When a neutral Bi vacancy (12-fold site) in La7Bi3N2 in I4/mmm (24-atom cell) is calculated with HSE06, the density of states within about 0.4 eV of the Fermi energy is 0.700 states/eV per atom. We ran MS-PBEl on a neutral native S interstitial (S_i) in Sc6S5 in #12 (33-atom host supercell) and found that its density of states within about 0.4 eV of the Fermi energy is 0.501 states/eV per atom. We ran r²SCAN+D3(BJ)-ATM on RbAlO2 (110) in #122 (15.8 Å slab) and found that its electron affinity (EA) is 1.27 eV. When a neutral N vacancy defect (Vac_N) (site 5 of 6) in HfZrTi4N6 in #156 (48-atom simulation cell, with respect to the elemental phases) is calculated with PBEsol, the ΔE_f is 2.78 eV. We ran r²SCAN+rVV10 on a 2D slab of MnNb2S6 in #12 (layer count 1) (remark: not the ground state) and found that its energy of cleavage is 0.35 J/m2. We ran r²SCAN on a F atom occupying a B lattice site (F_B) in Mg2Ir5B2As in #127 (1 of 12 replaced) and found that its lattice parameter along the a axis is 9.398 Å, its unit-cell parameter c is 2.981 Å and its relative change in volume per atom is 0.834 %. When a Sb atom occupying a vanadium lattice site (Sb_V) (next to 1 S and 5 Se) in ordered MoVS2.5Se1.5 in #6 (1 of 4 replaced) is calculated with PET-OMat-S (machine-learned potential) (remark: doubtful: it includes the strain energy of another functional's geometry), the substitution energy E_sub is 4.67 eV. When a neutral Sn vacancy in CaIrSn in P31m (27-atom cell) is calculated with HSE06, the density of states within about 0.4 eV of the Fermi energy is 0.356 states/eV per atom. When WNi3Ru in Cm is calculated with PET-OMat-S (machine-learned potential), the E_form is -0.02 eV per atom. When a Sc atom occupying a Ta lattice site (Sc_Ta) in TaNi5 in #65 (1 of 6 replaced) is calculated with PBEsol, the substitution energy E_sub is -0.06 eV. We ran r²SCAN on a Bi atom occupying a Ge lattice site (Bi_Ge) (9-fold site) in Ta4Pt5Ge5 in #1 (1 of 10 replaced) and found that its lattice parameter along the a axis is 6.103 Å, its length of lattice vector b is 7.375 Å, its unit-cell parameter c is 7.341 Å, its ⟨d_NN⟩ (dopant site, 9-fold coordination) is 2.965 Å and its relative change in volume per atom is 1.936 %. We ran mTASK on Sc4ZrPd5 in #123 and found that its density of states within about 0.2 eV of the Fermi energy is 0.637 states/eV per atom. We ran HSE06 on the (001) surface of RbLiBr2 in P4/nmm (9.6 Å film) and found that its surface formation energy is 0.09 J/m2. We ran PET-OMat-S (machine-learned potential) on a neutral Ga-on-Al antisite (Ga_Al) (site 6 of 7) in ordered Ga0.125Al0.875As0.5Sb0.5 in #160 (48-atom simulation cell, with respect to the elemental phases) and found that its ΔE_f is 0.02 eV. When YScTa2N4O2 in #8 is calculated with HSE06 (remark: doubtful: it includes the strain energy of another functional's geometry), the alloy formation enthalpy from the Ima2 parent compounds YTaN2O and ScTaN2O is 3.725 meV per atom. We ran HSE06 on La3Cu2Sn2 (100) in #71 (8.8 Å slab) and found that its density of states within about 0.2 eV of the Fermi energy is 0.497 states/eV per atom, its electron spin polarization in an energy window around E_F is 38.56 % and its largest atomic spin magnetic moment is 0.181 Bohr magnetons. When an O atom occupying a S lattice site (O_S) (next to 6 Sr) in Sr4PbS5 in #139 (1 of 25 replaced) is calculated with PBEsol, the substitution energy E_sub is -0.29 eV. When an As atom occupying a Se lattice site (As_Se) in ordered PbS0.75Se0.25 in #2 (1 of 4 replaced) is calculated with HSE06 (remark: doubtful), the net μ_spin per cell is 0.000 Bohr magnetons and the largest atomic spin magnetic moment is 0.000 Bohr magnetons. When VNi5 in #65 is calculated with OFR2, the density of states within about 0.2 eV of the Fermi energy is 1.107 states/eV per atom. We ran HISS on ordered In0.375Ga0.125Al0.5P in #156 and found that its calculated largest spacing between adjacent energy levels near the Fermi level is 2.080 eV and its calculated gap between the highest occupied and lowest unoccupied levels is 2.080 eV. When Ti3MnFe2 in #123 is calculated with SevenNet-l3i5 (machine-learned potential), the bulk modulus B_0 is 218 GPa. When Ca4Pd3AuAl4Ge4 in #160 is calculated with PBEsol, the density of states within about 0.4 eV of the Fermi energy is 0.406 states/eV per atom. When a neutral Zn vacancy defect (Vac_Zn) in ZnAl2SeTe3 in #1 (35-atom simulation cell, with respect to the elemental phases) is calculated with HSE06 (remark: doubtful: it includes the strain energy of another functional's geometry), the ΔE_f is 2.91 eV. When a Lu atom occupying an Ir lattice site (Lu_Ir) in IrGe4 in #152 (1 of 6 replaced) is calculated with r²SCAN, the density of states within about 0.4 eV of the Fermi energy is 0.278 states/eV per atom. We ran PBEsol on W2PtPd3 (110) in #25 (4.5 Å slab) and found that its density of states within about 0.2 eV of the Fermi energy is 0.803 states/eV per atom. When Fe2Ir (001) in #12 (11.7 Å slab) is calculated with r²SCAN, the net magnetic moment μ is 2.31 μB/atom. When HgSn3SbAs (100) in #11 (8.7 Å slab) is calculated with HSE06 (remark: doubtful: it includes the strain energy of another functional's geometry), the surface formation energy is 0.22 J/m2. When the (100) surface of Fr4OCl2 in I4/mmm (5.8 Å film) is calculated with HISS, the VBM depth below vacuum is 3.29 eV. We ran r²SCAN on TlHgInBr5Cl in P1 (remark: doubtful: the cell and its end members may not have kept one structure) and found that its alloy formation enthalpy from the P312 parent compounds TlHgInCl6 and TlHgInBr6 is -1.547 meV per atom. When a neutral Cu-on-Zn antisite (Cu_Zn) in NiCuZnAl in #99 (32-atom host supercell) is calculated with HSE12, the density of states within about 0.4 eV of the Fermi energy is 0.235 states/eV per atom. When a Sr atom occupying a Ba lattice site (Sr_Ba) in BaV3O8 in #11 (1 of 4 replaced) is calculated with PBEsol, the substitution energy E_sub is 0.51 eV. When a neutral Zn vacancy in Ba2ZnO2Cl2 in C2/m (28-atom cell, from the pure elements) is calculated with r²SCAN+rVV10, the ΔE_f is 5.37 eV.